First-principles data

Formula & Symmetry & System & Theory & Result \\
\hline
tetragonal Mg$_{3}$Y$_{4}$Ga & #123 & (001) plane strained biaxially by +3% & v2-sregTM & DOS within ~0.2 eV of E$_{F}$ 1.000 states/eV per atom \\
orthorhombic SnSi$_{4}$C & #44 & (001) plane strained biaxially by -3.6% & GGA-PBEsol & DOS within ~0.2 eV of E$_{F}$ 0.251 states/eV per atom; average in-plane stress (tensile positive) -6.066 GPa \\